First-principles data

Compound & Space group & Method & Average Bader volume per Ca atom [Å^3] & Average Bader volume per Pd atom [Å^3] & Average Bader volume per P atom [Å^3] \\
\hline
CaPd5P & P4/mmm & DFT (r2SCAN) & 11.3 & 17.8 & 12.5 \\